r2SCAN+D3(BJ) run on Hf2TiVTe8 (space group C2/m) finished: magnetic moment = 0.1 μB/atom
r2SCAN run on Mn6Co5Ge (space group #65) finished: magnetic moment = 2.1 μB/atom
HSE06 run on Mn2CoZn (space group P4mm) finished: magnetic moment = 2.1 μB/atom
PBEsol run on EuI2 (space group Pnma), (001) surface, 8.2 Å film finished: magnetic moment = 2.3 μB/atom
HSE06 run on FeNi4Al3 (space group #65) (remark: not the ground state) finished: magnetic moment = 0.6 μB/atom
PBEsol run on CoPt6Ni5 (space group #65) finished: magnetic moment = 0.6 μB/atom
r2SCAN run on Mn2NiO8 (space group #147), free-standing 2D crystal, 1 layer finished: magnetic moment = 0.2 μB/atom
HSE06 run on Ni4Zn (space group #87), (101) face, 8.9 Å film finished: magnetic moment = 0.6 μB/atom
LDA run on U2PN2 (space group #164), (11-20) face, 3.7 Å film finished: magnetic moment = 0.6 μB/atom
optB88-vdW run on CoNiCu2 (space group #166), (11-20) face, 6.2 Å film finished: magnetic moment = 0.5 μB/atom
PBEsol run on Ru3Co2Cu (space group #38), (010) face, 3.9 Å film finished: magnetic moment = 0.4 μB/atom
PBEsol run on Sc5Co4Sn (space group P4/mmm) (remark: doubtful) finished: magnetic moment = 0.0 μB/atom
PBEsol run on GdZnPO (space group #166) finished: magnetic moment = 1.8 μB/atom
PBEsol run on Mn4CuO8 (space group C2/m), (100) surface, 11.3 Å film finished: magnetic moment = 0.9 μB/atom
r2SCAN run on YMn2GeSi (space group #107) finished: magnetic moment = 0.9 μB/atom
HISS run on CrPd3Cu3, (0001) film, about 11 Å thick (on the ordered crystal's own axes), with Mn for the outermost Cr finished: magnetic moment = 0.7 μB/atom
HSEsol run on Fe3Al2Ge (space group #194), (10-10) face, 12.6 Å film finished: magnetic moment = 1.2 μB/atom
PBEsol run on IrCo4Pt (space group #164), (10-10) face, 4.5 Å film finished: magnetic moment = 1.4 μB/atom
HSE06 run on Co8In (space group #139), (001) face, 3.6 Å film (remark: doubtful: the cells may be in different spin or electronic states, so their differences needn't come from the stated change) finished: magnetic moment = 1.7 μB/atom
LDA run on wolframite-type FeMoO4 finished: magnetic moment = 0.7 μB/atom
HSE06 run on FePd3Cu (space group #63), (100) face, 3.9 Å film (remark: doubtful: the cells may be in different spin or electronic states, so their differences needn't come from the stated change) finished: magnetic moment = 0.9 μB/atom
TASK run on YFeF6 (space group #225), (001) face, 8.2 Å film finished: magnetic moment = 0.6 μB/atom
PBEsol run on Er2O2Se (space group #164) finished: magnetic moment = 1.2 μB/atom
HSE06 run on Zr3Fe2Rh, (110)-oriented film, about 9 Å thick ({110} on the underlying cubic axes), with Ni for the outermost Fe finished: magnetic moment = 0.1 μB/atom